Calculated properties

1. ZrTi3O8 (C222), vanadium on the Ti site (site 2 of 2), 1-in-9 replacement: DFT (PBE) lattice constant a 5.440 Å, lattice constant b 10.06 Å, lattice constant c 5.448 Å, mean distance from the doped site to its 6 nearest neighbours 2.014 Å, change in volume per atom 0.198 %
2. Mg3Cd5Te8 (Amm2), Au on the Cd site (site 3 of 3), 1-in-10 replacement: DFT (PBE) lattice constant a 4.602 Å, lattice constant b 9.249 Å, lattice constant c 26.48 Å, mean distance from the doped site to its 4 nearest neighbours 2.762 Å, change in volume per atom -0.956 %
3. YAlO3 (R32): DFT (PBE) lattice constant a 5.379 Å, lattice constant c 13.94 Å
4. ω-WB2, Ta on the W site, x_Ta = 6.25%: r2SCAN meta-GGA lattice constant a 3.015 Å, lattice constant c 14.01 Å, mean distance from the doped site to its 10 nearest neighbours 2.360 Å, change in volume per atom 0.368 %
5. Si2CGe (Pmn21), Al on the Si site (4-fold site), 1-in-16 replacement: DFT (PBEsol) lattice constant a 3.133 Å, lattice constant b 7.433 Å, lattice constant c 4.961 Å, mean distance from the doped site to its nearest neighbour 1.960 Å, change in volume per atom -2.073 %
6. NiAs-type SnCu (P63/mmc): DFT (PBE) lattice constant a 4.195 Å, lattice constant c 5.071 Å, density 7.831 g/cm³, mean distance to the nearest neighbour 2.635 Å, shortest distance between two atoms 2.536 Å; vs observed: a = 4.198, c = 5.096 Å (NiAs type, 298 K)
7. Ti2Sn3S5Se5 (P3m1): PBE+D3(BJ) lattice constant a 3.644 Å, lattice constant c 29.21 Å
8. Hg5In2Te8 (I-4m2), Ag on the Hg site (site 1 of 2), 1-in-10 replacement: DFT (PBEsol) lattice constant a 9.088 Å, lattice constant c 12.46 Å, mean distance from the doped site to its 4 nearest neighbours 2.721 Å, change in volume per atom -0.839 %
9. 1T-RhTe2 (P-3m1): DFT (PBEsol) lattice constant a 3.905 Å, lattice constant c 5.278 Å, density 8.530 g/cm³, mean distance to the nearest neighbour 2.634 Å, shortest distance between two atoms 2.634 Å; vs observed: a = 3.92, c = 5.41 Å (CdI2 type, high-temperature), density = 8.26 g/cm³ (X-ray density)
10. zinc blende SiGe, Sb on the Si site, 1-in-27 replacement: DFT (PBEsol) lattice constant a 5.557 Å, mean distance from the doped site to its 4 nearest neighbours 2.611 Å, change in volume per atom 0.949 %
11. TaWS4 (P-3m1): r²SCAN+D3(BJ) lattice constant a 3.246 Å, lattice constant c 24.61 Å
12. MoPI (P63mc), Se on the I site, 1-in-8 replacement: r²SCAN+rVV10 lattice constant a 3.374 Å, lattice constant c 12.64 Å, mean distance from the doped site to its 3 nearest neighbours 2.541 Å, change in volume per atom -1.130 %
13. Pd4S (P-421c): DFT (PBE) lattice constant a 5.183 Å, lattice constant c 5.655 Å, density 10.01 g/cm³, mean distance to the nearest neighbour 2.361 Å, shortest distance between two atoms 2.361 Å; vs observed: a = 5.115, c = 5.59 Å (tetragonal, Pd4Se type), density = 10.27 g/cm³ (single crystal, 298 K)
14. Hf3ZrO8 (I-42m), Si on the Hf site (site 1 of 2), 1-in-6 replacement: DFT (PBEsol) lattice constant a 4.998 Å, lattice constant c 10.35 Å, mean distance from the doped site to its 4 nearest neighbours 1.690 Å, change in volume per atom -0.930 %
15. RbMo3Te3 (P63/m): DFT (PBEsol) lattice constant a 9.825 Å, lattice constant c 4.571 Å; vs observed: a = 9.812 Å
16. GaAl2Sb3 (P3m1): DFT (PBE) lattice constant a 4.406 Å, lattice constant c 10.77 Å, density 4.486 g/cm³, mean distance to the nearest neighbour 2.694 Å, shortest distance between two atoms 2.690 Å